| formula | case | theory | remark | isotropic hyperfine coupling constant A_iso of the 75As nucleus with the most spin density, charge state 0 [MHz] |
|---|---|---|---|---|
| interstitial H near the interface of Al2O3 on In0.5Ga0.5As(110) | 0.1 Å into the In0.5Ga0.5As from interface 2, the lower (110) face of In0.5Ga0.5As against Al2O3, bonded to 1 As at charge +1, bonded to 1 Ga at charge -1 | HSE06 hybrid DFT | one site in one model; this method missed its lab check | 9.1 |